[DFT (LDA)] Sc3Ru2IrAl3(10-10) slab (P-62m, hexagonal), slab thickness = 11.7 Å (remark: doubtful: it includes the strain energy of another functional's geometry): specific surface energy = 1.79 J m-2
[PET-OMAD-S (machine-learned potential)] TiVC(11-20) slab (R3m, rhombohedral), slab thickness = 7.5 Å: specific surface energy = 3.22 J m-2